DFT results

Calculations on K₆Mg₃H₄F₈ in I4̄m2, No. 119 (carriers: holes) with HSE06 (remark: or more) yield a hole mass in HSE06, in the heaviest direction of 50 mₑ.

With HSE06, we obtain for Ca₂Cu₃O₄Cl₂ in I4/mmm, No. 139 (carriers: holes) (remark: or more, without spin-orbit coupling) a hole mass in HSE06, in the heaviest direction of 50 mₑ.